We ran r2SCAN on BaTa3O6 (space group R3m, #160) and found that its formation energy is -2.37 eV per atom.

We ran AM05 on ordered Li3Sb0.5As0.5 (space group Amm2, #38) and found that its formation energy is -0.63 eV per atom.

When CdSiP2 (space group R3m) is calculated with PBE+D3(BJ) (remark: doubtful: it includes the strain energy of another functional's geometry), the formation energy is 0.01 eV per atom. In the lab, CdSiP2 (I-42d) shows a formation enthalpy of -108.8 kJ/mol.

When copper(II) sulfate (space group Cmcm, #63) is calculated with MACE-MPA-0 (machine-learned potential), the formation energy is -1.20 eV per atom. As measured, CuSO4 (chalcocyanite, Pnma) has a formation enthalpy of -184.36 kcal/mol.

When YCuOTe (space group P3m1, #156) is calculated with MACE-MPA-0 (machine-learned potential), the formation energy is -1.60 eV per atom.

When Pd3Zn (space group P6_3/mmc, #194) is calculated with PET-OMAD-S (machine-learned potential), the formation energy is -0.32 eV per atom.

We ran PBEsol on 4H-silicon carbide (remark: doubtful: it includes the strain energy of another functional's geometry) and found that its formation energy is -0.27 eV per atom. When SiC (P63mc) is measured, the formation enthalpy is -66.6 kJ/mol, or -0.345 eV/atom (4H).

When ordered Ta0.6Nb0.4C (space group R-3m, #166) is calculated with PET-MAD-S 1.6 (machine-learned potential), the formation energy is -0.72 eV per atom.

We ran optB88-vdW on TiGa3O6 (space group R3, #146) (remark: doubtful: it includes the strain energy of another functional's geometry) and found that its formation energy is -2.37 eV per atom.

When ordered Sn0.5Si0.5O2 (space group P321, #150) is calculated with MS2 (remark: doubtful: it includes the strain energy of another functional's geometry), the formation energy is -2.13 eV per atom.

When NaBa3SbO6 (space group R-3c, #167) is calculated with PBE (remark: doubtful: it includes the strain energy of another functional's geometry), the formation energy is -2.23 eV per atom.

We ran PET-OMat-S (machine-learned potential) on ordered Al0.25Ga0.75H3 (space group R-3m, #166) and found that its formation energy is 0.16 eV per atom.

We ran PBE on IrNi3Ge2Si2 (space group Pm, #6) and found that its formation energy is -0.43 eV per atom.

When Mn9Cu3C2N (space group P-3m1, #164) is calculated with PET-OMat-S (machine-learned potential), the formation energy is -0.04 eV per atom.

When CsErS4 (space group P4/nbm, #125) is calculated with r2SCAN (remark: not the ground state; doubtful: it includes the strain energy of another functional's geometry), the formation energy is -1.45 eV per atom.

We ran WC on In5GaPSb2As3 (space group Cm, #8) and found that its formation energy is -0.15 eV per atom.